Computed values

* VSe2 (space group R3m): PBEsol+SOC D(E) averaged from about 0.2 eV below to about 0.2 eV above EF 0.446 states/eV per atom, max. atomic spin moment ms 0.862 μ_B, max. abs. orbital moment on a single atom 0.002 μ_B